Calculated properties

DFT-r2SCAN run on ZnCN2 (C2/m) finished: mean clamped-ion dielectric constant = 4.488, n∞ (orientational average) = 2.119
DFT-HSE06 run on Zr6N2O (P-31m) (remark: doubtful: it includes the strain energy of another functional's geometry) finished: enthalpy of formation = -1.49 eV per atom
r²SCAN+rVV10 run on Ti2TaAl5 (Pmm2) finished: V/N = 15.8 A^3/atom
DFT-r2SCAN run on RuPt3 (Pmmm), lattice fixed to that of RuIr3 (remark: doubtful) finished: mean Fermi speed = 3.762 10⁵ m/s
PET-OMat-S (machine-learned potential) run on Ti2Ni2Pd (C2/m) finished: transverse elastic wave velocity in the polycrystal = 2.411 km s⁻¹, elastic-constant Debye temperature TD = 337.9 K
PET-MAD-S 1.6 (machine-learned potential) run on Pt2SSe2Te (P3m1) (remark: doubtful: it includes the strain energy of another functional's geometry) finished: enthalpy of formation = -0.42 eV per atom
DFT-HSE06 run on TaMoCN (Pmm2) finished: computed band gap = 0.00 eV
SevenNet-l3i5 (machine-learned potential) run on Hf4O2AsTe (P-6m2) (remark: doubtful: it relaxed to a cell whose proportions differ from the given one's by over 8%) finished: min. optical phonon freq. at Γ (imag. as negative) = 39.85 cm-1
rSCAN run on In2BiAs (I-42d) (remark: doubtful: it includes the strain energy of another functional's geometry) finished: enthalpy of formation = -0.21 eV per atom
LAK run on YScIn2N4 (Pmm2), -1% uniaxial strain along [001] finished: computed band gap = 2.23 eV
DFT-r2SCAN run on Sb3GaN2As2 (Cmm2), lattice fixed to that of In3GaN2As2 finished: min. optical phonon freq. at Γ (imag. as negative) = -146.2 cm-1
PET-MAD-S 1.6 (machine-learned potential) run on Ti6SiSn2 (P-62m) finished: V/N = 17.9 A^3/atom